Simulation summary

tetragonal Ba2AtBr3 (space group P-4m2) by r²SCAN with spin–orbit coupling → SOC-induced valence-band spin splitting 0.00 meV, spin-splitting energy ΔE (CB) 0.00 meV
monoclinic HgN2Br2 (space group C2/m) by r²SCAN with spin–orbit coupling → SOC-induced valence-band spin splitting 0.00 meV, valence-band spin-splitting constant 0.00 eV Å, spin-splitting energy ΔE (CB) 0.00 meV, spin-splitting strength α in the conduction band 0.00 eV Å
Kurrol's salt (sodium metaphosphate) (space group P2_1/c) by r²SCAN with spin–orbit coupling → SOC-induced valence-band spin splitting 0.00 meV, valence-band spin-splitting constant 0.00 eV Å, spin-splitting energy ΔE (CB) 0.00 meV, spin-splitting strength α in the conduction band 0.00 eV Å
tetragonal AgMg2AlSe4 (space group I-42m) by r²SCAN with spin–orbit coupling → SOC-induced valence-band spin splitting 19 meV, spin-splitting energy ΔE (CB) 0.00 meV
Sr6Sn2O (space group P21/c) by r²SCAN with spin–orbit coupling → SOC-induced valence-band spin splitting 0.00 meV, valence-band spin-splitting constant 0.00 eV Å, spin-splitting energy ΔE (CB) 0.00 meV, spin-splitting strength α in the conduction band 0.00 eV Å
triclinic C8H12F6N3P (space group P-1) by r²SCAN with spin–orbit coupling → SOC-induced valence-band spin splitting 0.00 meV, valence-band spin-splitting constant 0.00 eV Å, spin-splitting energy ΔE (CB) 0.00 meV, spin-splitting strength α in the conduction band 0.00 eV Å
orthorhombic LaScO2Se (space group Cmcm) by r²SCAN with spin–orbit coupling → SOC-induced valence-band spin splitting 0.00 meV, valence-band spin-splitting constant 0.00 eV Å, spin-splitting energy ΔE (CB) 0.00 meV, spin-splitting strength α in the conduction band 0.00 eV Å
vacancy-ordered double perovskite rubidium hexachlorozirconate by r²SCAN with spin–orbit coupling → SOC-induced valence-band spin splitting 0.00 meV, valence-band spin-splitting constant 0.00 eV Å, conduction-band split-off energy 0.080 eV, spin-splitting energy ΔE (CB) 0.00 meV, spin-splitting strength α in the conduction band 0.00 eV Å
orthorhombic SrLaAuTe2Se (space group Cmcm) by r²SCAN with spin–orbit coupling → SOC-induced valence-band spin splitting 0.00 meV, valence-band spin-splitting constant 0.00 eV Å, spin-splitting energy ΔE (CB) 0.00 meV, spin-splitting strength α in the conduction band 0.00 eV Å
monoclinic Ca2YSbO6 (space group Pc) by r²SCAN with spin–orbit coupling → SOC-induced valence-band spin splitting 0.00 meV, spin-splitting energy ΔE (CB) 0.00 meV
monoclinic Li(NH3)At (space group P2_1) by r²SCAN with spin–orbit coupling → SOC-induced valence-band spin splitting 2 meV, valence-band spin-splitting constant 0.11 eV Å, spin-splitting energy ΔE (CB) 0.00 meV
monoclinic C6H16AuBF4N4 (space group C2/c) by r²SCAN with spin–orbit coupling → SOC-induced valence-band spin splitting 0.00 meV, valence-band spin-splitting constant 0.00 eV Å, spin-splitting energy ΔE (CB) 0.00 meV, spin-splitting strength α in the conduction band 0.00 eV Å
monoclinic Sc2Cl3 (scandium sesquichloride) (space group C2/m) by r²SCAN with spin–orbit coupling → SOC-induced valence-band spin splitting 0.00 meV, valence-band spin-splitting constant 0.00 eV Å, spin-splitting energy ΔE (CB) 0.00 meV, spin-splitting strength α in the conduction band 0.00 eV Å
triclinic ZnV2Te2O10 (space group P-1) by r²SCAN with spin–orbit coupling → SOC-induced valence-band spin splitting 0.00 meV, valence-band spin-splitting constant 0.00 eV Å, spin-splitting energy ΔE (CB) 0.00 meV, spin-splitting strength α in the conduction band 0.00 eV Å
trigonal WMo2Se2S4 (space group P3m1) by r²SCAN with spin–orbit coupling → SOC-induced valence-band spin splitting 440 meV, spin-splitting energy ΔE (CB) 3 meV
C15H18O2S (space group P21) by r²SCAN with spin–orbit coupling → SOC-induced valence-band spin splitting 0.00 meV, spin-splitting energy ΔE (CB) 0.00 meV